Computed values

| formula | case | method | remark | ⁶⁷Zn NQCC (C_Q) [MHz] |
|---|---|---|---|---|
| amorphous InGaZnO4 | Zn atom (bonded to 5 O; 2.54 Å from the defect) at interstitial H (charge +1; as a hydroxyl; nearest metals Ga at 2.5 Å, Zn at 2.5 Å, Zn at 2.7 Å, Ga at 2.7 Å and Ga at 2.8 Å) | HSE06 on r2SCAN geometries | such values missed their lab check; a learned potential made the glass; includes a lasting rearrangement of the glass | -12.3 |